Calculated properties

TiIrCuAl [F-43m] was studied in DFT-PBEsol, where its DOS near EF (about ±0.2 eV) equals 0.830 states/eV per atom, its average Fermi velocity equals 2.754 10⁵ m/s, its isotropic shear modulus μ (Hill approximation) equals 57.33 GPa, its E_VRH equals 156.7 GPa, its elastic stiffness coefficient c11 equals 223.4 GPa and its elastic stiffness coefficient c12 equals 180.8 GPa.